Computed values

r²SCAN gives SrGaGe [P63/mmc] a mean Bader charge (Sr) of 1.35 e, a mean Bader charge (Ga) of -0.32 e and a mean Bader charge (Ge) of -1.03 e.
r2SCAN+rVV10 gives C12H8ClN3OS [P-1] a mean Bader charge (C) of 0.25 e, a mean Bader charge (H) of 0.16 e, a mean Bader charge (O) of -1.14 e, a mean Bader charge (N) of -0.97 e, a mean Bader charge (S) of 0.01 e and a mean Bader charge (Cl) of -0.26 e.
r²SCAN gives LuPd2Sn [Fm-3m] a mean Bader charge (Lu) of 1.68 e, a mean Bader charge (Pd) of -0.88 e and a mean Bader charge (Sn) of 0.08 e.
r2SCAN+U gives SrNiReO6 [C2] a mean Bader charge (Sr) of 1.72 e, a mean Bader charge (Ni) of 1.49 e, a mean Bader charge (Re) of 3.10 e and a mean Bader charge (O) of -1.05 e.
r2SCAN+rVV10 gives K2Mg2SeS2 [C2/m] a mean Bader charge (K) of 0.81 e, a mean Bader charge (Mg) of 1.66 e, a mean Bader charge (Se) of -1.60 e and a mean Bader charge (S) of -1.67 e.
r²SCAN predicts that MgPdAu [Cm] has a mean Bader charge (Mg) of 1.61 e, a mean Bader charge (Pd) of -0.79 e and a mean Bader charge (Au) of -0.82 e.
r²SCAN gives MoPd3 [Pmmn] a mean Bader charge (Mo) of 1.05 e and a mean Bader charge (Pd) of -0.35 e.
r²SCAN gives La11Fe4Ge6 [C2/m] a mean Bader charge (La) of 1.20 e, a mean Bader charge (Fe) of -0.64 e and a mean Bader charge (Ge) of -1.78 e.
r²SCAN predicts that Zr4RhZn [P4/mmm] has a mean Bader charge (Zr) of 0.79 e, a mean Bader charge (Rh) of -1.72 e and a mean Bader charge (Zn) of -1.13 e.
r²SCAN predicts that YAgAu [P4/nmm] has a mean Bader charge (Y) of 1.75 e, a mean Bader charge (Ag) of -0.66 e and a mean Bader charge (Au) of -1.10 e.
r2SCAN+rVV10 gives RbHg2PaBr6 [P21/c] a mean Bader charge (Rb) of 0.86 e, a mean Bader charge (Hg) of 0.01 e, a mean Bader charge (Pa) of 2.43 e and a mean Bader charge (Br) of -0.55 e.
r²SCAN gives Pd6B [C2/c] a mean Bader charge (Pd) of -0.08 e and a mean Bader charge (B) of 0.47 e.